Crystal, Symmetry, System, Theory, Remark, Result
C6H12Li2O12S2, P-1, CB electrons, r²SCAN + spin-orbit coupling, "The electrons are so heavy that they may hop rather than move in bands, which the calculation assumes", S at carrier concentration 1e+18 cm⁻³ and T = 600 K -748 μV K⁻¹; S at carrier concentration 1e+19 cm⁻³ and T = 600 K -549 μV K⁻¹; S at carrier concentration 1e+20 cm⁻³ and T = 600 K -350 μV K⁻¹; S at carrier concentration 1e+21 cm⁻³ and T = 600 K -141 μV K⁻¹
Th2B2C3, Pnnm, p-type conduction, HSE06 + spin-orbit coupling, -, S at carrier concentration 1e+18 cm⁻³ and T = 600 K -21 μV K⁻¹; S at carrier concentration 1e+19 cm⁻³ and T = 600 K -21 μV K⁻¹; S at carrier concentration 1e+20 cm⁻³ and T = 600 K -21 μV K⁻¹; S at carrier concentration 1e+21 cm⁻³ and T = 600 K -15 μV K⁻¹
GeO, Pbcm, p-type conduction, HSE06 + spin-orbit coupling, -, S at carrier concentration 1e+18 cm⁻³ and T = 600 K 688 μV K⁻¹; S at carrier concentration 1e+19 cm⁻³ and T = 600 K 490 μV K⁻¹; S at carrier concentration 1e+20 cm⁻³ and T = 600 K 293 μV K⁻¹; S at carrier concentration 1e+21 cm⁻³ and T = 600 K 111 μV K⁻¹
half-Heusler BiNiY, -, p-type conduction, r²SCAN + spin-orbit coupling, "The undoped crystal's own electrons and holes change the coefficient by 10 μV/K or more up to 10¹⁸ per cm³ at 300 K, up to 10¹⁹ at 600 K and up to 10²⁰ at 900 K, and the second set's often at heavier doping and lower temperature too. Those values, of which some even have their sign reversed, hang on the gap, and on giving electrons and holes the same relaxation time. HSE06 gives these bands a gap of 0.17 eV", S at carrier concentration 1e+18 cm⁻³ and T = 600 K 26 μV K⁻¹; S at carrier concentration 1e+19 cm⁻³ and T = 600 K 113 μV K⁻¹; S at carrier concentration 1e+20 cm⁻³ and T = 600 K 149 μV K⁻¹; S at carrier concentration 1e+21 cm⁻³ and T = 600 K 52 μV K⁻¹
CdCu2GeTe3Se, Cm, CB electrons, r²SCAN + spin-orbit coupling, "The undoped crystal's own electrons and holes change the coefficient by 10 μV/K or more up to 10¹⁹ per cm³ at 300 K, up to 10¹⁹ at 600 K and up to 10²⁰ at 900 K, and the second set's often at heavier doping and lower temperature too. Those values hang on the gap, and on giving electrons and holes the same relaxation time. r2SCAN usually makes a gap too narrow. HSE06 gives these bands a gap of 0.52 eV", S at carrier concentration 1e+18 cm⁻³ and T = 600 K -53 μV K⁻¹; S at carrier concentration 1e+19 cm⁻³ and T = 600 K -106 μV K⁻¹; S at carrier concentration 1e+20 cm⁻³ and T = 600 K -102 μV K⁻¹
LaInOSe2, P4/nmm, electrons, r²SCAN + spin-orbit coupling, "The undoped crystal's own electrons and holes change the coefficient by 10 μV/K or more up to 10¹⁸ per cm³ at 900 K, and the second set's often at heavier doping and lower temperature too. Those values hang on the gap, and on giving electrons and holes the same relaxation time. r2SCAN usually makes a gap too narrow. HSE06 gives these bands a gap of 1.59 eV", S at carrier concentration 1e+18 cm⁻³ and T = 600 K -600 μV K⁻¹; S at carrier concentration 1e+19 cm⁻³ and T = 600 K -402 μV K⁻¹; S at carrier concentration 1e+20 cm⁻³ and T = 600 K -213 μV K⁻¹; S at carrier concentration 1e+21 cm⁻³ and T = 600 K -103 μV K⁻¹
Ba2SrCa3Te6, C2/m, holes, r²SCAN + spin-orbit coupling, -, S at carrier concentration 1e+18 cm⁻³ and T = 600 K 552 μV K⁻¹; S at carrier concentration 1e+19 cm⁻³ and T = 600 K 356 μV K⁻¹; S at carrier concentration 1e+20 cm⁻³ and T = 600 K 175 μV K⁻¹; S at carrier concentration 1e+21 cm⁻³ and T = 600 K 51 μV K⁻¹
InI, Cmcm, electrons, r²SCAN + spin-orbit coupling, -, S at carrier concentration 1e+18 cm⁻³ and T = 600 K -476 μV K⁻¹; S at carrier concentration 1e+19 cm⁻³ and T = 600 K -282 μV K⁻¹; S at carrier concentration 1e+20 cm⁻³ and T = 600 K -123 μV K⁻¹; S at carrier concentration 1e+21 cm⁻³ and T = 600 K -78 μV K⁻¹
La2HfO5, Pnma, holes, r²SCAN + spin-orbit coupling, -, S at carrier concentration 1e+18 cm⁻³ and T = 600 K 788 μV K⁻¹; S at carrier concentration 1e+19 cm⁻³ and T = 600 K 590 μV K⁻¹; S at carrier concentration 1e+20 cm⁻³ and T = 600 K 391 μV K⁻¹; S at carrier concentration 1e+21 cm⁻³ and T = 600 K 194 μV K⁻¹
SrPS4, P-1, p-type conduction, HSE06 + spin-orbit coupling, -, S at carrier concentration 1e+18 cm⁻³ and T = 600 K 594 μV K⁻¹; S at carrier concentration 1e+19 cm⁻³ and T = 600 K 397 μV K⁻¹; S at carrier concentration 1e+20 cm⁻³ and T = 600 K 212 μV K⁻¹; S at carrier concentration 1e+21 cm⁻³ and T = 600 K 73 μV K⁻¹
BaO, P63/mmc, electrons, r²SCAN + spin-orbit coupling, -, S at carrier concentration 1e+18 cm⁻³ and T = 600 K -496 μV K⁻¹; S at carrier concentration 1e+19 cm⁻³ and T = 600 K -303 μV K⁻¹; S at carrier concentration 1e+20 cm⁻³ and T = 600 K -152 μV K⁻¹; S at carrier concentration 1e+21 cm⁻³ and T = 600 K -70 μV K⁻¹
perovskite YLaO3, -, CB electrons, r²SCAN + spin-orbit coupling, -, S at carrier concentration 1e+18 cm⁻³ and T = 600 K -774 μV K⁻¹; S at carrier concentration 1e+19 cm⁻³ and T = 600 K -576 μV K⁻¹; S at carrier concentration 1e+20 cm⁻³ and T = 600 K -380 μV K⁻¹; S at carrier concentration 1e+21 cm⁻³ and T = 600 K -196 μV K⁻¹